Computed values

| Compound | System | Method | Remark | Separation between the Zn under attack and the departing O [Å] | Zn···H separation of the attacked centre and the guest molecule's attacking atom [Å] | Distance between the attacking H of the molecule and the transferred H [Å] | O···H distance (leaving atom to transferred atom) [Å] |
|---|---|---|---|---|---|---|---|
| InGaZnO$_{4}$ glass | reaction Zn-O + H2 → Zn-H + H-O of one molecule with one Zn-O bond, at one 1.97 Å bond picked for a low transition state, with the attacked Zn bonded to 4 O, and the leaving O to 2 Zn and 2 In at angles of 84°, 113° and 166° to the bond, with the molecule beside it, before it reacts | r2SCAN+rVV10 | a learned potential made the glass | 1.96 | 3.49 | 0.76 | 3.53 |